PbSn4S5 (space group R-3m), +2.4% uniaxial strain along [0001]; mBEEF; energy relative to the unstrained cell 2.298 meV/atom; uniaxial stress, positive in tension 1.212 GPa
tetragonal CrTi2 (space group I4/mmm, #139); GGA-PBEsol (remark: without LO-TO splitting); top optical phonon 277 cm⁻¹